Calculated properties

| crystal | space group | method | computed bandgap energy [eV] |
|---|---|---|---|
| LuSbO4 | P21/c, No. 14 | HSE | 4.37 |
| Mn6Fe7 | C2/m, No. 12 | r²SCAN | 0.00 |